Calculated properties

* CuAgPS$_{4}$ in I$\bar{4}$, no. 82, -1.5% biaxial strain in the (001) plane: r2SCAN+rVV10 mean atomic volume 21.0 Å³ per atom